Task: estimate the r²SCAN+rVV10 result for an N atom (in C6H18N3O3Zr; bonded to 2 C and Zr; one of 3 alike) of the adsorbed product of the step O-Zr(NMe2)3* + O3 → O-Zr(NMe2)2(NMeCH2-OOOH)* (earlier: Zr(NMe2)4 binds at O-H and loses NMe2 as HNMe2) on α-cristobalite SiO₂(101) with 4.9 Q³ silanols/nm² (surface concentration Γ = 0.61 nm⁻²) (remark: the product may have lower forms).
Answer: min. N-C bond distance 1.40 Å, maximum N–C bond length 1.46 Å, bonded N–Zr distance 2.10 Å and height relative to the topmost heavy atom of the surface before adsorption 2.5 Å

Q: What does HSE06 ΔSCF on r²SCAN+rVV10 geometries give for a Si atom (bonded to 2 N and 2 C) of intact adsorbed SiMe2(NMe2)2 on a-HfO₂ with F coverage of 6.7 nm⁻² (surface concentration Γ = 0.84 nm⁻²) (remark: not checked against measurements; one small patch, and a learned potential made the glass; the surface is metastable, as it has a lower form)?
A: The change in Si 2p3/2 binding energy from that of Si bonded to 2 N and 2 C in bis(dimethylamino)dimethylsilane (BDMADMS) vapour is 1.60 eV.